Simulation summary

With r2SCAN, we obtain for the (100) surface plane of Rh2O3(II)-type iron sesquioxide (10.3 Å thick) a surface energy γ of 0.96 J/m2. Experimentally, Fe2O3 (R-3c) has a mean surface energy of 1.357 J/m².
With PET-OMAD-S (machine-learned potential), we obtain for the (311) surface plane of auricupride (Cu3Au) (4.5 Å thick) a surface energy γ of 1.63 J/m2.
With LDA, we obtain for the (100) surface plane of InAgGeO4 [I-4] (8.1 Å thick) (remark: doubtful: it includes the strain energy of another functional's geometry) a surface energy γ of 0.90 J/m2.
With r²SCAN+SOC, we obtain for the (100) surface plane of SnMgP [P4/nmm] (13.1 Å thick) (remark: doubtful: it includes the strain energy of another functional's geometry) a surface energy γ of 0.51 J/m2.